Crystal & Symmetry & System & Method & Remark & Result \\
\hline
Cu3PO4 (cuprous phosphate) & I-42m & holes & r²SCAN with spin–orbit coupling & The undoped crystal's own electrons and holes change the coefficient by 10 μV/K or more up to 10²¹ per cm³ at 300 K, up to 10²¹ at 600 K and up to 10²¹ at 900 K, and the second set's often at heavier doping and lower temperature too. Those values, of which some even have their sign reversed, hang on the overlap, and on giving electrons and holes the same relaxation time. r2SCAN can close a real gap. HSE06 gives these bands a gap of 1.26 eV & S at carrier concentration 1e+18 cm⁻³ and T = 900 K -49 μV/K; S at carrier concentration 1e+19 cm⁻³ and T = 900 K -49 μV/K; S at carrier concentration 1e+20 cm⁻³ and T = 900 K -47 μV/K; S at carrier concentration 1e+21 cm⁻³ and T = 900 K -23 μV/K \\
CuYSrSe3 & Cmcm & holes & HSE06 with spin–orbit coupling & - & maximum power factor per unit relaxation time (PF/τ) at 300 K 5.6 ×10¹⁰ W/(m K² s); maximum power factor per unit relaxation time (PF/τ) at 600 K 16 ×10¹⁰ W/(m K² s); maximum power factor per unit relaxation time (PF/τ) at 900 K 27 ×10¹⁰ W/(m K² s) \\